Computed values

compound & space group & system & theory & remark & result \\
\hline
AgIn & P4/mmm & +2.4% biaxial strain in the (001) plane & r²SCAN+D4 & doubtful & ΔE vs. the undeformed cell 7.783 meV atom⁻¹ \\
titanium(IV) oxide (TiO2) & P3_221 & -1.6% uniaxial strain along [1-100] & Buckingham (force field) & - & ΔE vs. the undeformed cell 0.500 meV atom⁻¹; stress along the uniaxial loading direction (positive for tension) -0.471 GPa \\
Hg4S3Te & I-42m & +2.4% biaxial strain in the (001) plane, other dimensions held & DFT (PBE) & - & ΔE vs. the undeformed cell 10.09 meV atom⁻¹; mean biaxial stress (tension positive) 2.139 GPa \\
ordered Ta0.5Nb2.5Mo3Al2 & C2 & +2.4% biaxial strain in the (001) plane & r2SCAN meta-GGA & - & ΔE vs. the undeformed cell 22.11 meV atom⁻¹; mean biaxial stress (tension positive) 8.917 GPa \\
ordered Mg0.5Hg0.25Zn0.25O & P4/mmm & +1.5% biaxial strain in the (100) plane, other dimensions held & MACE-MPA-0 (machine-learned potential) & - & ΔE vs. the undeformed cell 4.412 meV atom⁻¹; mean biaxial stress (tension positive) 3.926 GPa \\
layered perovskite Sr2MoO4 & I4/mmm & -2.4% uniaxial strain along [100] & PET-OMat-S (machine-learned potential) & - & ΔE vs. the undeformed cell 1.749 meV atom⁻¹; stress along the uniaxial loading direction (positive for tension) -2.482 GPa \\
perovskite-type Mn4C & - & -2% biaxial strain in the (111) plane & SevenNet-l3i5 (machine-learned potential) & - & ΔE vs. the undeformed cell 3.961 meV atom⁻¹; mean biaxial stress (tension positive) -3.179 GPa \\
silver(I) sulfide (Ag2S) & Cmcm & -1.6% biaxial strain in the (001) plane & PW91 & doubtful: it relaxed to a cell whose proportions differ from the given one's by over 8% & ΔE vs. the undeformed cell 3.416 meV atom⁻¹; mean biaxial stress (tension positive) -1.557 GPa \\
ordered LiCl0.5Br0.5 & P3m1 & +2% biaxial strain in the (0001) plane, other dimensions held & DFT (PBEsol) & - & ΔE vs. the undeformed cell 2.745 meV atom⁻¹; mean biaxial stress (tension positive) 0.947 GPa \\
Mg3Zn2CdO6 & Pm & -0.8% uniaxial strain along [010] & r2SCAN meta-GGA & - & ΔE vs. the undeformed cell 0.351 meV atom⁻¹; stress along the uniaxial loading direction (positive for tension) -0.871 GPa \\
ZrPtSe4 & P2/c & +1% biaxial strain in the (100) plane, other dimensions held & PBE+D3(BJ) & - & ΔE vs. the undeformed cell 1.760 meV atom⁻¹; mean biaxial stress (tension positive) 1.227 GPa \\
Cd3ZnTe4 & Cm & +1.5% biaxial strain in the (001) plane & PET-OMAD-S (machine-learned potential) & - & ΔE vs. the undeformed cell 2.525 meV atom⁻¹; mean biaxial stress (tension positive) 0.816 GPa \\